Computed values

formula; system; theory; remark; threshold defect concentration (lowering the lattice thermal conductivity at 300 K by 10%) [cm⁻³]; threshold defect concentration (lowering the lattice thermal conductivity at 300 K by 50%) [cm⁻³]
cubic aluminum antimonide; Sb vacancy, charge state +1, free-carrier scattering neglected; r2SCAN + T-matrix and Boltzmann transport; "this method missed its lab check on dopants that give free carriers; the defect's scattering is probably a little low; a lower structure may have been missed; this charge state may not be the stable one"; 1.1e+18; 1.6e+19
zinc-blende GeSi; Cr_Ge center, ordered model, q = -1, spin moment 3 μ_B, without phonon-carrier scattering; HSE06 (partly with r2SCAN force constants) + T-matrix and Boltzmann transport; "the same calculation in r2SCAN missed its lab check on dopants that give free carriers; leaves out scattering by the defect's spin or reorientation; rough, as its electronic state depends on the k-points; the real, disordered material conducts heat much less well; rough, as an atom is too loosely held to be harmonic"; 7.4e+17; 1.4e+19